DFT results

DFT-HSE06 predicts that the (0001) surface plane of ordered W₀.₇₅Mo₀.₂₅Se₂ (P6̄m2) (top layer Se, then W, Se, Se, W, Se, Se and W, from the bulk band edges) has an ionization energy of 5.21 eV.

DFT-HSE06 gives the (105) surface plane of Ba3 Sn2 (P4₃2₁2) (top layer BaSn, then Ba₂Sn, from the bulk band edges) an ionization energy of 3.06 eV.

DFT-r2SCAN gives the (10-14) surface of LaSb5O12 (R-3m) (ending in half a plane of Sb over SbO, from the bulk band edges) an ionization energy of 6.89 eV.

r2SCAN+U gives the (101̄1) surface plane of F6 Ni1 Sn1 (R3̄) (top layer half a plane of Ni, then F, from the bulk band edges) an ionization energy of 9.44 eV.

DFT-HSE06 gives the (100) surface plane of Ga1 O6 Ru1 Sb1 (P4₂nm) (top layer 3 O, then GaRuSb, from the bulk band edges) an ionization energy of 8.15 eV.

DFT-HSE06 predicts that the (101̄) surface plane of Sc2 Se3 (C2/m) (top layer Sc2 Se3, then Sc2 Se3, from the bulk band edges) has an ionization energy of 5.68 eV.

r2SCAN+rVV10 gives the (10-11) surface of KCeS2 (R-3m) (ending in half a plane of K over S, from the bulk band edges) an ionization energy of 2.84 eV.

DFT-r2SCAN predicts that the (111̄) surface plane of monoclinic celsian BaAl₂Si₂O₈ (top layer AlSi, then 2 O, from the bulk band edges) has an ionization energy of 6.74 eV.

DFT-HSE06 gives the (101) surface plane of Ba4 O8 Sb1 Y1 (Cmmm) (top layer O, then Ba₄YSbO₆, from the bulk band edges) an ionization energy of 4.70 eV.

DFT-HSE06 predicts that the (111) surface plane of cubic FeF₃ (Pm3̄m) (top layer half a plane of F, then Fe, from the bulk band edges) has an ionization energy of 12.24 eV.

DFT-r2SCAN gives the (011) surface plane of H3 Na1 O6 Se2 (P2₁/c) (top layer H, then Se, O, O and H, from the bulk band edges) an ionization energy of 6.92 eV.

DFT-r2SCAN gives the (111) surface of orthorhombic Ag2SO4 (Fddd) (ending in Ag over O, from the bulk band edges) an ionization energy of 5.70 eV.

DFT-HSE06 predicts that the (001) surface plane of P2 Rb1 S7 V1 (C2) (top layer half a plane of Rb, then S, from the bulk band edges) has an ionization energy of 5.07 eV.

DFT-HSE06 predicts that the (101̄1) surface plane of Ga1 O6 Rh1 Sr3 (R3̄c) (top layer half a plane of Rh, then O, from the bulk band edges) has an ionization energy of 4.58 eV.

DFT-r2SCAN gives the (112) surface plane of Ca1 Cu2 F8 (I422) (top layer F, then 2 F, from the bulk band edges) an ionization energy of 9.50 eV.

DFT-r2SCAN predicts that the (101) surface plane of Cr1 F6 Ta1 (I4/mmm) (top layer 2 F, then F, from the bulk band edges) has an ionization energy of 4.76 eV.

DFT-HSE06 predicts that the (100) surface plane of F6 Mo1 Na1 Rb2 (Fm3̄m) (top layer half a plane of Rb, then F, from the bulk band edges) has an ionization energy of 3.88 eV.

DFT-r2SCAN gives the (011̄2) surface plane of Ba4 O6 Zr1 (R3̄c) (top layer half a plane of Ba, then O, from the bulk band edges) an ionization energy of 2.64 eV.

DFT-r2SCAN predicts that the (001) surface plane of As1 Be1 Ge1 P1 (Cc) (top layer half a plane of AsP, then BeGe, from the bulk band edges) has an ionization energy of 5.44 eV.

DFT-HSE06 gives the (011̄2) surface plane of Mn1 O6 Sc2 Sn1 (R3) (top layer 2 O, then Mn, from the bulk band edges) an ionization energy of 5.81 eV.

DFT-HSE06 gives the (110) surface of HfSnO4 (Cmmm) (ending in O over Hf, from the bulk band edges) an ionization energy of 8.96 eV.

DFT-r2SCAN predicts that the (021) surface plane of beta-Rb₂C₂O₄ (top layer O, then Rb, from the bulk band edges) has an ionization energy of 5.39 eV.

DFT-HSE06 gives the (100) surface plane of Lu1 O4 Y1 (Cm) (top layer O, then O and Lu, from the bulk band edges) an ionization energy of 7.29 eV.

DFT-r2SCAN gives the (100) surface plane of juangodoyite Na₂Cu(CO₃)₂ (P2₁/c) (top layer NaO, then O, from the bulk band edges) an ionization energy of 5.82 eV.